r²SCAN run on MnIrPtGa (I-4m2), neutral Pt-on-Ga antisite, 32-atom cell finished: D(E) averaged from about 0.4 eV below to about 0.4 eV above EF = 0.318 states/eV per atom, degree of spin polarisation around EF = -5.52 %, total spin moment per cell = 0.983 μ_B, highest spin moment of any atom = 3.967 μ_B